First-principles data

At the r2SCAN meta-GGA level, a Zn atom (bonded to 5 O; to 4 O without the defect; 2.54 Å from the defect) at interstitial H (charge +1; as a hydroxyl; nearest metals Zn at 2.3 Å, Zn at 2.3 Å, Zn at 2.5 Å, In at 2.6 Å and Ga at 2.9 Å) in glassy InGaZnO$_{4}$ (remark: such values missed their lab check; a learned potential made the glass) shows a ⁶⁷Zn NQCC (C_Q) of 23.5 MHz and an electric-field-gradient (EFG) asymmetry η of 0.35. At the HSE06 hybrid DFT level, the complex formed by a carbon interstitial and a substitutional tin impurity ($\mathrm{C_{i}}$–$\mathrm{Sn_{Si}}$) in diamond cubic Si (charge-state-specific ground-state geometry) shows a relaxation volume of the defect with charge +1, electron chemical potential at the VBM of 20.4 Å3, a defect relaxation volume in charge state +1 at E$_{F}$ = E$_{CBM}$ of 17.6 Å3, a lowest (most negative or least positive) strain derivative of the formation energy among defect orientations, (001) biaxial tension, charge state +1, Fermi level at the valence band maximum of -234 meV/%, a biaxial strain coefficient of the defect formation energy ((001) plane, tensile positive), highest value over all orientations, charge state +1, Fermi energy at the valence-band edge of -2 meV/%, a dE_f/dε for uniaxial stress ∥ [110] (ε > 0 in tension, q = +1, E$_{F}$ = E$_{VBM}$, min. over orientations) of -145 meV/% and a max ∂E$_{form}$/∂ε for [110] uniaxial stress, tension positive, maximum taken over orientations, charge state q = +1, ε$_{F}$ = VBM of 60 meV/%. According to r2SCAN+rVV10, wurtzite AlN co-doped with Mg (16.7% of cation sites) and Ta (8.33% of cation sites) (zero stress, one Al$_{36}$Mg$_{8}$Ta$_{4}$N$_{48}$ SQS supercell, coherent switching path through the planar layered-hexagonal structure) has a mean anion–cation relative displacement of 1.160 Å and a path-averaged dynamical charge of the anion of -3.01 e. At the HSE06 hybrid DFT level, a Si dangling bond (backed by two C and one N) near the interface of nitrided SiO2 on 4H-SiC(11-20) (0.6 Å into the 4H-SiC from interface 1, total charge 0, reaction: Si-F + H2O → Si-OH + HF) (remark: one path at one site in one model; an end point may not be fully relaxed; more than one step, with one saddle converged; not checked against measurements) shows an E$_{TS}$ − [E(neutral passivated site) + E(H$_{2}$O, gas)] of 1.74 eV. According to r2SCAN+rVV10, the reaction Si-N + H2 → Si-H + H-N of one molecule with one Si-N bond in amorphous SiOCN containing 11 atomic percent hydrogen (modeled as Si$_{40}$O$_{40}$N$_{18}$C$_{10}$H$_{14}$) (at one 1.74 Å bond picked for a low transition state, with the attacked Si bonded to 1 O, 1 N and 2 C, and the leaving N to 1 H and 2 Si at angles of 113° and 121° to the bond) (remark: this method missed its lab check on reaction energies; the glass is a bond-switching model) has a ΔE$_{r}$ with respect to the isolated gas molecule and the empty glass host (exothermic if < 0) of 0.77 eV. According to ωB97M-V with measured sublimation enthalpies, the reaction 1/2 Al(CH3)3(g) + 1/2 [RhCl3]2(g) → Rh(s) + 1/2 AlCl3(g) + 3/2 CH3Cl(g) (remark: this method missed its lab check) has a ΔH$_{rxn}$(298 K) of -3.67 eV. At the ωB97M-V//ωB97X-D3(BJ) level, the gas-phase dissociative ionization e⁻ + TaCl4(NEtMe) → TaCl4⁺ + NEtMe + 2 e⁻ (remark: not checked against measurements) shows a thermochemical onset at 0 K of 10.42 eV. According to r2SCAN+rVV10, monoclinic (P21/c) Hf0.5Zr0.5O2 with Al on 6.25% of the cation sites and compensating vacancies on 1.56% of the O sites (clamped to the polar phase's (111) plane at -1% biaxial strain, in its own lowest orientation, one quasi-random Hf15Zr15Al2O63 cell) (remark: the monoclinic phase is strongly distorted) has an ECN of O of 3.1 and an average bond distance of O to its bonded neighbors of 2.098 Å. At the r2SCAN+rVV10 level, an unsupported 8-cation-layer (001) slab cleaved from ferroelectric o-ZrO$_{2}$ (Pca21) (c as the polar axis, 1×2 slab, 1 O²⁻ removed from the negative side and placed on the positive side in each 53 Å² cell) (remark: not checked against measurements) shows a mean bond length of oxygen with 2 cation neighbours on the positively polarised face of 1.99 Å, a mean Bader charge q$_{B}$ of μ_2-O at the surface on the positive side of the polarization of -1.26 e, a mean bond length of oxygen with 4 cation neighbours on the positively polarised face of 2.25 Å and a mean Bader charge q$_{B}$ of μ_4-O at the surface on the positive side of the polarization of -1.38 e. According to DFT (PBEsol), interstitial Cl in Pd2Al3 (P-3m1) (remark: not checked against measurements; a host atom left its site as it relaxed) has a formation energy relative to the most stable Cl site in the extreme Pd-rich limit, where a native defect has zero formation energy of 0.00 eV, a formation energy relative to the most stable Cl site in the extreme Al-rich limit, where a native defect has zero formation energy of 0.81 eV and a relative formation energy of Cl (most stable site = 0) at chemical potentials midway between the two limits of 0.35 eV. At the HSE06 hybrid DFT level, Au on Ga's site in wurtzite GaN (P63mc) shows a ZPL of the conduction-band-to-defect transition (initial charge state 0) of 1.67 eV, a Franck–Condon relaxation energy on electron trapping by the 0 charge state of 0.41 eV, a ⟨ħω⟩ (e⁻ capture, initial q = 0) of 68 meV, a lower limit on the Huang–Rhys factor for electron capture by a center of charge 0 of 6.0, a classical barrier for electron capture by multiphonon emission at a center of charge 0 of 0.96 eV and a photoluminescence peak energy for radiative recombination of a conduction-band electron with the defect in charge state 0 of 1.26 eV. According to harmonic transition-state theory on RPBE//rev-vdW-DF2, the reaction TiH(NH)F* → Ti(NH)F* + H* on N/Ti-terminated TiN(100) has a 200 °C forward rate constant, log10(k/s⁻¹) of -2.4, a 300 °C forward rate constant, log10(k/s⁻¹) of 0.4, a 400 °C forward rate constant, log10(k/s⁻¹) of 2.3 and a base-10 logarithm of the per-site reverse rate constant in s⁻¹ at 300 °C and unit coverages of 8.9. At the optB88-vdW//r2SCAN+rVV10 level, the reaction O-H* + MoCl5 → O-MoCl4* + HCl at a full inhibitor layer of aniline (bound by aniline + OH* → C6H6N* + H2O; 4.2 per nm²) on OH-covered Cu$_{2}$O(100) (5.6 bridging OH per nm²), a model for native Cu oxide (lateral cell area: 1.43 nm²) (remark: not checked against measurements) shows an apparent barrier (transition state vs. separated reactants) of 1.39 eV, a change in transition-state energy due to the inhibitor (inhibited − uninhibited, most favorable site on each) of 3.12 eV, a reaction energy from the separated reactants to the adsorbed products of -0.06 eV and a net reaction energy with reactants and products at infinite separation of 0.26 eV. At the DFT-LDA level, tetragonal (P42/nmc) HfO2 with Sn on 6.25% of the cation sites (clamped to the polar phase's (111) plane at +2% biaxial strain, in its own lowest orientation, one quasi-random Hf30Sn2O64 cell) (remark: not checked against measurements; the tetragonal cell is distorted, and is tetragonal only on average) shows a shortest pseudocubic lattice parameter of 5.038 Å, a b$_{pc}$ (a$_{pc}$ ≤ b$_{pc}$ ≤ c$_{pc}$) of 5.044 Å and a pseudocubic long-axis length of 5.151 Å. According to optB88-vdW//rev-vdW-DF2, the reaction Ir(CH2CHCHCH2)(Cp)* + O* → Ir(Cp)* + CH2CHCHCH2O* on Ir(211) (remark: this method puts whole depositions too far uphill) has a ΔE of reaction with adsorbates at infinite separation of -1.09 eV. At the B2GP-PLYP-D3(BJ)//ωB97X-D3(BJ) level, the gas-phase dissociative electron attachment e⁻ + Mo(MeCp)(CO)(NO) → Mo(MeCp)(NO)⁻ + CO (remark: not checked against measurements; the double hybrid and the other functionals disagree; spin-contaminated) shows a thermochemical onset at 0 K of 1.82 eV. At the CCSD(T)//ωB97X-D3(BJ) level, the appearance of Sc⁺ from gas-phase ScS under electron impact (co-products: S + 2 e⁻) (remark: not checked against measurements; a large triples correction) shows a thermochemical onset at 0 K of 11.35 eV. At the HSE06 hybrid DFT level, model 2 of the a-SiO$_{2}$/a-InGaZnO$_{4}$ interface with a nearby O vacancy and added S (1.2 Å deep in a-InGaZnO$_{4}$, measured from interface 1) (remark: one site in one model) shows a total spin magnetic moment (q = 0) of 0.00 μ_B, a shortest interatomic distance from the S atom to a bonded neighbour, Zn, charge state 0 of 2.213 Å and a partial charge of the sulfur atom from intrinsic atomic orbitals, charge state 0 of -0.69 e. According to detailed balance with unit sticking on rev-vdW-DF2, AlBr$_{2}$Cl(ads) on Al$_{3}$Sc(111) with Al/Sc termination (remark: this method missed its lab check on binding energies) has a log10 of the desorption rate constant in s⁻¹ at 200 °C of -4.0, a log10 of the desorption rate constant in s⁻¹ at 300 °C of -0.5 and a log10 of the desorption rate constant in s⁻¹ at 400 °C of 1.9. At the HSE06-D3(BJ) on r2SCAN+rVV10 geometries level, one S atom on free-standing monolayer h-BN with a divacancy (remark: r2SCAN+rVV10 missed the one such barrier measured; bonds of the sheet break open; the top is no saddle, but the path's highest minimum; only between two bound sites, not for getting free; leaving the opening costs more; partly strain, at r2SCAN+rVV10's lattice constant) shows a ΔE‡ for passage through the sheet (from the landing site) of 0.00 eV. According to RPBE on rescaled r2SCAN geometries, the substitutional Cl-P pair (both on Cu sites) in Cu (#225) (cell with 108 lattice sites, actual separation 3.65 Å, nominal site separation 3.57 Å, 4 mutual host neighbours) (remark: the same calculation in r2SCAN missed its lab check on indium's pairs in Cu and Ag) has a binding energy of the complex (positive if association is favoured) of 0.111 eV. According to rev-vdW-DF2, Re_W point defect in 1L Janus WSSe (2H), free-standing (remark: such values missed their lab check) has a (+/0) charge transition level above the VBM of 1.11 eV, a (+/0) charge transition level below the CBM of 0.64 eV, a Fermi-level position of the +1/0 charge-state transition, with the vacuum level as zero of -4.53 eV, a (0/−) charge transition level above the VBM of 1.81 eV, a (0/−) charge transition level below the CBM of -0.06 eV and a Fermi-level position of the 0/-1 charge-state transition, with the vacuum level as zero of -3.83 eV. At the ωB97M(2)//PBE0-D3(BJ) level, the gas-phase reaction V(OMe)4 → VH(OMe)3 + HCHO (remark: not checked against measurements) shows a reaction enthalpy at 298 K of 222.5 kJ/mol. According to CCSD(T)//PBE0-D3(BJ), the gas-phase reaction SnMe3(OtBu) → SnMe3(OH) + Me2C=CH2 (remark: not checked against measurements) has a reaction enthalpy at 298 K of 60.6 kJ/mol.